At the HSE06 level, the Hf4Rh3Zn (100) surface in I4/mmm, No. 139 (11.6 Å thick layer) (remark: doubtful: it includes the strain energy of another functional's geometry) shows a surface energy γ of 1.6 J/m^2.
At the PBEsol level, the (100) surface of Zr2PtSi2 in P4/mbm (6.3 Å film) shows a surface energy γ of 2.1 J/m^2.
At the r²SCAN+rVV10 level, the (010) surface of lithium azide (LiN3) in C2/m (6.6 Å film) shows a surface energy γ of 0.4 J/m^2.
At the PBEsol level, the Nb2CoNi3 (10-10) surface in P63/mmc, No. 194 (4.1 Å thick layer) shows a surface energy γ of 2.6 J/m^2.
At the PBEsol level, the Pt5NiCu4 (110) surface in P4/mmm, No. 123 (3.8 Å thick layer) shows a surface energy γ of 2.3 J/m^2.
According to optPBE-vdW, the (101) surface of BaMn2C2 in I4/mmm (10.2 Å film) (remark: doubtful: it includes the strain energy of another functional's geometry) has a surface energy γ of 1.6 J/m^2.
According to MS-PBEl, the IrCo2Pt (100) surface in P4/nmm, No. 129 (7.4 Å thick layer) (remark: doubtful: it includes the strain energy of another functional's geometry) has a surface energy γ of 2.3 J/m^2.
According to r²SCAN, the ScCoNiGe2 (100) surface in I-4m2, No. 119 (5.7 Å thick layer) (remark: doubtful: it includes the strain energy of another functional's geometry) has a surface energy γ of 1.9 J/m^2.
According to PBEsol, the Sr2YCu3O6 (101) surface in P4/mmm, No. 123 (10.7 Å thick layer) has a surface energy γ of 0.9 J/m^2.
According to PET-MAD-S 1.6 (machine-learned potential), the CaIrP (001) surface in P213, No. 198 (12.3 Å thick layer) has a surface energy γ of 1.4 J/m^2.
According to LDA, the LaAuSn (110) surface in F-43m, No. 216 (7.3 Å thick layer) (remark: doubtful: it includes the strain energy of another functional's geometry) has a surface energy γ of 1.3 J/m^2.
According to WC, the Ga3PAs2 (110) surface in C2221, No. 20 (5.3 Å thick layer) (remark: doubtful: it includes the strain energy of another functional's geometry) has a surface energy γ of 0.9 J/m^2.
At the r²SCAN level, the Ag2CdSiSe2Te2 (110) surface in Fmm2, No. 42 (12.1 Å thick layer) (remark: doubtful: the cells may differ in a second way, such as a distortion that only some of them made, so their differences needn't come from the stated change) shows a surface energy γ of 0.4 J/m^2.
According to SevenNet-l3i5 (machine-learned potential), the NbRuCu (110) surface in I4mm, No. 107 (4.6 Å thick layer) has a surface energy γ of 1.8 J/m^2.
At the EAM (force field) level, the TaMo (110) surface in P4mm, No. 99 (4.5 Å thick layer) shows a surface energy γ of 2.1 J/m^2.
At the HSE06 level, the Mg5MnPt6 (001) surface in Immm, No. 71 (18.7 Å thick layer) (remark: doubtful: it includes the strain energy of another functional's geometry) shows a surface energy γ of 1.6 J/m^2.